Calculated properties

## monoclinic hafnium oxide, Ca–F complex (Ca_Hf–F_O)
r2SCAN results
minimum computed energy of the pair at 4.87 Å relative to the pair at its shortest separation (total charge -1): 0.64 eV
minimum computed energy of the pair at 4.98 Å relative to the pair at its shortest separation (total charge -1): 0.65 eV

## diamond cubic silicon, C–Ge complex (C_Si–Ge_Si)
r2SCAN results
minimum computed energy of the pair at 3.85 Å relative to the pair at its shortest separation (total charge 0): -0.12 eV
minimum computed energy of the pair at 4.52 Å relative to the pair at its shortest separation (total charge 0): -0.09 eV
minimum computed energy of the pair at 5.45 Å relative to the pair at its shortest separation (total charge 0): -0.10 eV

## wurtzite GaN (P63mc), Al on Ga's site next to Cd on Ga's site
r2SCAN results
minimum computed energy of the pair at 4.5 Å relative to the pair at its shortest separation (total charge -1): 0.04 eV